| compound | space group | case | functional | remark | result |
|---|---|---|---|---|---|
| monoclinic In$_{2}$Ga$_{2}$PAs$_{3}$ | C2 | Ge-for-As substitution (site 1 of 2), on 1 of 12 sublattice sites | HSE06 | - | theoretical gap between filled and empty levels 0.000 eV |
| triclinic Ga$_{5}$AlPSb$_{5}$ | P1 | neutral P antisite on the Ga site (site 3 of 5), supercell of 24 atoms | r2SCAN | - | theoretical gap between filled and empty levels 0.000 eV |
| chalcopyrite ZnSnAs$_{2}$ | - | Ni-for-Sn substitution, on 1 of 8 sublattice sites | PBEsol | - | theoretical gap between filled and empty levels 0.000 eV |
| orthorhombic BaLaNO | Pmc2$_{1}$ | neutral vacant O site, supercell of 32 atoms | PBEsol | - | theoretical gap between filled and empty levels 0.372 eV |
| orthorhombic magnesium molybdenum oxide (MgMoO$_{4}$) | Cmcm | neutral interstitial Cu atom, supercell of 36 atoms | DD-r2SCANH | - | theoretical gap between filled and empty levels 3.371 eV; net spin moment of the cell 1 μB; largest spin moment on one atom 0.509 μB |
| trigonal B$_{3}$P$_{2}$Sb | P3m1 | Te-for-P substitution (site 4 of 4), on 1 of 16 sublattice sites | vdW-DF2 | - | theoretical gap between filled and empty levels 0.000 eV |
| diamond cubic Si | Fd-3m | Co on a lattice site, on 1 of 32 sublattice sites | B1WC | - | theoretical gap between filled and empty levels 0.000 eV; net spin moment of the cell 1 μB; largest spin moment on one atom 1.139 μB |
| La2FeAlO6 | I4/m | Cd substituting for Fe, 1 in 4 | PBEsol | not the ground state | theoretical gap between filled and empty levels 0.000 eV |